Computed values

1. (100) trirutile Ta2VO6 surface, film 9.5 angstroms in thickness: r2SCAN meta-GGA (remark: not the ground state) EA 4.79 eV
2. (001) BeTl2GeTe4 surface [I-42m], film 16.4 angstroms in thickness: HSE06 hybrid DFT EA 4.33 eV
3. Sb2Te3 (antimony tritelluride), atomically thin sheet: HSE06 hybrid DFT EA 4.26 eV
4. (010) SrMn2F6 surface [C2/m], film 6.1 angstroms in thickness: HSE06 hybrid DFT (remark: not the ground state) EA 1.58 eV
5. (100) ordered InP0.6Sb0.4 surface [C2], film 19.4 angstroms in thickness: r2SCAN+D3(BJ) EA 3.51 eV
6. (110) Sr2OTe surface [Cmcm], film 8.1 angstroms in thickness: DFT (PBEsol) EA 2.11 eV
7. (110) GeSi2 surface [I41/amd], film thickness: 6.9 Å, termination: H: r2SCAN meta-GGA EA 3.41 eV
8. (11-20) LiBa2AgP2 surface [P-6m2], film 11.1 angstroms in thickness: DFT (PBEsol) EA 2.66 eV